Computed values

the gas-phase reaction Hf(OMe)4(OMe2) → Hf(OMe)4 + Me2O / ωB97M-V//PBE0-D3(BJ) (remark: not checked against measurements) / Gibbs energy of reaction at 298 K and 1 bar: 4 kJ/mol / Gibbs energy of reaction at 500 K and 1 bar: -27 kJ/mol
the gas-phase reaction Mg(OtBu)2 + NH3 → Mg(NH2)(OtBu) + tBuOH / ωB97M-V//PBE0-D3(BJ) (remark: not checked against measurements) / Gibbs energy of reaction at 298 K and 1 bar: 44 kJ/mol / Gibbs energy of reaction at 500 K and 1 bar: 32 kJ/mol / Gibbs energy of reaction at 700 K and 1 bar: 19 kJ/mol